Calculated properties

Compound, Symmetry, Case, Method, Remark, Maximum power factor divided by relaxation time at 300 K [×10¹⁰ W/(m K² s)], Maximum power factor divided by relaxation time at 600 K [×10¹⁰ W/(m K² s)], Maximum power factor divided by relaxation time at 900 K [×10¹⁰ W/(m K² s)]
Sn4Te3Se, Cmmm, holes, r2SCAN with spin–orbit coupling, "The undoped crystal's own electrons and holes change the coefficient by 10 μV/K or more up to 10¹⁹ per cm³ at 300 K, up to 10¹⁹ at 600 K and up to 10²⁰ at 900 K, and the second set's often at heavier doping and lower temperature too. Those values, of which some even have their sign reversed, hang on the overlap, and on giving electrons and holes the same relaxation time. r2SCAN can close a real gap. HSE06 gives these bands no gap", 26, 73, 120